Compound  Space group  System  Method  Result  experimental value
ordered Ge0.5Si0.5O2  C2221, No. 20  -  PBE  lattice parameter a 7.164 angstrom; lattice constant b 7.171 angstrom; unit cell dimension c 7.111 angstrom; crystal density 2.995 g/cc; avg. NN distance rNN 1.667 angstrom; smallest interatomic separation 1.645 angstrom  -
CdZn3S2Te2  Cmm2, No. 35  gallium replacing zinc (site 2 of 2), under -2% of biaxial strain in the (010) plane ({100} on the underlying tetragonal axes), 16.7% Ga  PBEsol  lattice parameter a 8.053 angstrom; lattice constant b 8.554 angstrom; unit cell dimension c 5.683 angstrom; mean dopant-site bond length (CN = 4) 2.531 angstrom; relative change in volume per atom 1.247 %  -
Au2SnTe3  Imm2, No. 44  -  PBEsol  lattice parameter a 4.554 angstrom; lattice constant b 13.40 angstrom; unit cell dimension c 6.264 angstrom; crystal density 7.780 g/cc; avg. NN distance rNN 2.710 angstrom; smallest interatomic separation 2.682 angstrom  -
CuInAl  Amm2, No. 38  -  PBE  lattice parameter a 9.041 angstrom; lattice constant b 5.128 angstrom; unit cell dimension c 9.099 angstrom  -
Ta2O5  Pbam, No. 55  molybdenum replacing tantalum, 1 in 8  PBEsol  lattice parameter a 5.649 angstrom; lattice constant b 12.00 angstrom; unit cell dimension c 3.545 angstrom; mean dopant-site bond length (CN = 5) 1.889 angstrom; relative change in volume per atom -1.185 %  -
Ba2SrTi3O9  Cm  Zr substituting for Ti (site 3 of 3), 1 in 6  PBE  lattice parameter a 9.966 angstrom; lattice constant b 5.707 angstrom; unit cell dimension c 7.006 angstrom; mean dopant-site bond length (CN = 3) 2.051 angstrom; relative change in volume per atom 2.093 %  -
Tl2BiSbTe4  P-1  Zn substituting for Tl, 1 in 8  PBEsol  lattice parameter a 4.475 angstrom; lattice constant b 7.713 angstrom; unit cell dimension c 8.070 angstrom; mean dopant-site bond length (CN = 6) 3.136 angstrom; relative change in volume per atom -0.369 %  -
SrTiO3  Imma, No. 74  fluorine replacing oxygen (6-fold site), 16.7% F  PBE  lattice parameter a 5.655 angstrom; lattice constant b 7.847 angstrom; unit cell dimension c 5.655 angstrom; mean dopant-site bond length (CN = 2) 2.167 angstrom; relative change in volume per atom 2.917 %  -
W3MoSe6Te2  P3m1, No. 156  arsenic replacing tellurium (site 2 of 2), 1 in 8  PBE+D3(BJ)  lattice parameter a 3.328 angstrom; unit cell dimension c 25.89 angstrom; mean dopant-site bond length (CN = 3) 2.565 angstrom; relative change in volume per atom -0.936 %  -
TaAsP  P2/m  -  PBE  lattice parameter a 7.706 angstrom; lattice constant b 3.358 angstrom; unit cell dimension c 8.595 angstrom; crystal density 9.224 g/cc; avg. NN distance rNN 2.538 angstrom; ∠(a, c) of the conventional cell 111.7 °  -
Ni4As3Se5  R3, No. 146  -  PBEsol  lattice parameter a 8.184 angstrom; unit cell dimension c 10.07 angstrom  -
C40 TaSi2  -  -  PBE  lattice parameter a 4.807 angstrom; unit cell dimension c 6.595 angstrom; crystal density 8.949 g/cc; avg. NN distance rNN 2.583 angstrom; smallest interatomic separation 2.566 angstrom  a = 4.784 Å (hexagonal), density = 9.14 g/cm³ (given as specific gravity)
ordered Sn0.5Si0.5O2  Pmn21, No. 31  -  PBE  lattice parameter a 2.986 angstrom; lattice constant b 9.185 angstrom; unit cell dimension c 4.474 angstrom; crystal density 5.705 g/cc; avg. NN distance rNN 1.874 angstrom; average distance from Si to its 6 nearest neighbors 1.855 angstrom  -
TaTiRu2  Pmma, No. 51  -  PBEsol  lattice parameter a 4.386 angstrom; lattice constant b 3.056 angstrom; unit cell dimension c 8.825 angstrom; crystal density 12.10 g/cc; avg. NN distance rNN 2.632 angstrom; smallest interatomic separation 2.616 angstrom  -
Sc2O2S  P63/mmc, No. 194  tin replacing scandium, 1 in 12  PBEsol  lattice parameter a 3.532 angstrom; unit cell dimension c 12.51 angstrom; mean dopant-site bond length (CN = 4) 2.239 angstrom; relative change in volume per atom 1.687 %  -
zircon-type HfSiO4  -  niobium replacing hafnium, 1 in 6  PBEsol  lattice parameter a 6.566 angstrom; unit cell dimension c 5.944 angstrom; mean dopant-site bond length (CN = 8) 2.159 angstrom; relative change in volume per atom -0.144 %  -
ζ-Nb4C3  -  nitrogen replacing carbon (site 2 of 2), 1 in 12  PBEsol  lattice parameter a 3.123 angstrom; unit cell dimension c 30.31 angstrom; mean dopant-site bond length (CN = 6) 2.251 angstrom; relative change in volume per atom -0.180 %  -
Sc6GaN7  Immm, No. 71  -  PBEsol  lattice parameter a 3.142 angstrom; lattice constant b 4.467 angstrom; unit cell dimension c 21.89 angstrom  -
CsHg2  Fd-3m  -  PBE  lattice parameter a 9.773 angstrom  -
Ti3NiSi4  Pm, No. 6  -  PBEsol  lattice parameter a 4.939 angstrom; lattice constant b 3.871 angstrom; unit cell dimension c 5.905 angstrom; ∠(a, c) of the conventional cell 103.1 °  -
GaTe  P-3m1  Zn substituting for Ga, 1 in 18  PBE  lattice parameter a 4.088 angstrom; unit cell dimension c 7.155 angstrom; mean dopant-site bond length (CN = 6) 2.925 angstrom; relative change in volume per atom -0.879 %  -
anti-bixbyite Mg3P2  -  germanium replacing phosphorus (site 2 of 2), 1 in 16  PBE  lattice parameter a 12.10 angstrom; mean dopant-site bond length (CN = 6) 2.683 angstrom; relative change in volume per atom 1.040 %  -
FePd3  Pmmm, No. 47  -  PBE  lattice parameter a 2.764 angstrom; lattice constant b 3.802 angstrom; unit cell dimension c 5.591 angstrom; crystal density 10.60 g/cc; avg. NN distance rNN 2.711 angstrom; smallest interatomic separation 2.686 angstrom  -
Si6C5Ge  Pmm2  B substituting for C (site 3 of 3), 20% B  r2SCAN  lattice parameter a 3.103 angstrom; lattice constant b 9.838 angstrom; unit cell dimension c 4.731 angstrom; mean dopant-site bond length (CN = 4) 2.027 angstrom; relative change in volume per atom 3.445 %  -